Computed values

| compound | symmetry | system | method | result |
|---|---|---|---|---|
| Sc6Sb5Te | C2/m | - | r²SCAN | elongation of the equilibrium crystal shape 1; flatness of the equilibrium crystal habit 1.001; fractional area of the dominant set of symmetry-equivalent faces on the Wulff polyhedron 67 %; Wulff-shape surface energy Σγ_hkl A$_{hkl}$/ΣA_hkl 0.54 J m-2; formation energy ΔE$_{f}$ for a 5 nm crystallite -1.049 eV per atom; Wulff crystal sphericity 0.81 |
| tetragonal Ba$_{24}$Sn$_{7}$O$_{36}$(CO$_{4}$) | I-4m2 | - | HSE06 | net magnetization 0.00 μ_B/atom |
| Na2MnAs2 | Ibam | (010) surface | RPBE | RPBE molecular adsorption energy of N$_{2}$ -0.07 eV |
| Mn6FeCo5 | Immm | - | r²SCAN | maximum atomic magnetic moment μ$_{max}$ 3.18 μB; μ_0M_s 1.89 T; absolute DOS spin polarization at E$_{F}$ 88 % |